Computed values

Q: What does r²SCAN+D3(BJ) give for Sr substituting for Cs in CsKPdH4 (I-4m2) (1 in 4) (remark: doubtful)?
A: The net magnetic moment of the simulation cell (spin only) is 0.200 μ_B and the maximum site-projected spin moment is 0.011 μ_B.